{"formula": "zinc blende BN", "case": "Fe_B defect, charge -1, spin 2, about D2d symmetry, nucleus: B with 4 N at 1.56 to 1.57 Å, 3.61 Å from the atom with the most spin, mean of 6 alike", "xc": "r2SCAN on HSE06 geometries", "quadrupole coupling eQVzz/h of ¹¹B [MHz]": -0.18, "net spin on the atom (in its Voronoi cell) [electrons]": 0.000}